DFT results

We ran DD-PBE0 on Al6As5Sb in C222 and found that its calculated widest gap near the Fermi level is 1.799 eV and its calculated gap between filled and empty levels is 1.799 eV.